| Crystal | Space group | System | Theory | Result |
|---|---|---|---|---|
| YBO₃ | R3̄c | - | r²SCAN | heat of formation -3.4 eV per atom |
| CaBiSe₂Br | C2/m | (001) biaxial strain, ε = -1.5% | GGA-PBEsol | electron band mass 0.28 m0 |
| Sc₄GeSe₃ | P2/c | - | r²SCAN | heat of formation -1.7 eV per atom |
| In₂ZnSiO₄ | C2/m | - | GGA-PBEsol | DOS near EF (about ±0.2 eV) 0.033 states/eV per atom |